Simulation summary

Crystal, Symmetry, System, Method, Remark, Result
AlGeTe3, Cmc2_1, -, LDA, -, density of states within about 0.2 eV of the Fermi level 0.484 states/eV per atom
Sr8AuAs5, I-4, "neutral As interstitial, 28-atom cell", r2SCAN, -, largest shift of a host atom 2.025 Å
Sc7Rh2Se2, -, "(010) slab, thickness t ≈ 14 Å (ordered-cell indices), Co substitution at the outermost Rh sites", r2SCAN, -, magnetic moment 0.01 μB/atom
IrCo3Ni2, P3m1, "(11-20) surface, 6.4 Å film", LDA, -, density of states within about 0.2 eV of the Fermi level 1.548 states/eV per atom; spin polarisation near the Fermi level -50.97 %; largest spin moment on one atom 1.868 μB
Ti3Ir2Sn3, P-62m, "Sc_Ti, substitution level 1/9", PBEsol, -, density of states within about 0.4 eV of the Fermi level 0.705 states/eV per atom
Mg2AuIn, P4/mmm, "V_Au[0], 32-atom supercell, elemental reference states", PET-OMat-S (machine-learned potential), -, formation energy 1.17 eV
LiAlP2S6, C2/c, -, HSE06+D3, -, volume 20.7 Å³/atom
TiMo3Ga2C2, P3m1, "(11-20) face, slab thickness = 4.5 Å", LDA, -, density of states within about 0.2 eV of the Fermi level 0.749 states/eV per atom
CuInSn2, P4/mmm, "(110) face, slab thickness = 4.5 Å", HSEsol, doubtful, density of states within about 0.2 eV of the Fermi level 0.479 states/eV per atom
MgCd2STe2, Imm2, -, HSE06, -, calculated smallest direct gap 1.889 eV
CuBSSe, I212121, -, PET-OMat-S (machine-learned potential), -, shear modulus (Hill average) 54.73 GPa; Young's modulus (Hill average) 138.6 GPa; Poisson's ratio (Hill average) 0.266; longitudinal speed of sound in a polycrystal 5.903 km/s; transverse speed of sound in a polycrystal 3.332 km/s; elastic Debye temperature 441.5 K
Ti2VC3, I4/mmm, "(100) face, slab thickness = 6.0 Å", PBEsol, -, surface energy 3.70 J/m2